Crystal & Space group & Case & Functional & Remark & Defect formation energy [eV] \\
\hline
orthorhombic Sn$_2$Pb$_3$S$_4$Se & No. 44 & neutral Sn monovacancy (site 2 of 2), 30-atom cell, μ$_i$ = μ$_i$(pure element) & AM05 & doubtful: it includes the strain energy of another functional's geometry & 1.49 \\